DFT results

Calculations on CuFeSc₄ [P4/mmm] with r2SCAN (remark: metallic, and in good metals electrons carry most of the heat) yield a ratio of bulk modulus to shear modulus of 2.35, a longitudinal sound velocity vL of 5.07 km s⁻¹, a speed of sound (transverse waves) of 2.64 km s⁻¹, a vm of 2.96 km s⁻¹, a Debye temperature TD of 325 K and a κ_min of 0.79 W/m·K. With r2SCAN+U, we obtain for ZrNiTeO₆ [P3̄1c] a ratio of bulk modulus to shear modulus of 2.31, a longitudinal sound velocity vL of 6.12 km s⁻¹, a speed of sound (transverse waves) of 3.21 km s⁻¹, a vm of 3.59 km s⁻¹, a Debye temperature TD of 470 K and a κ_min of 1.4 W/m·K.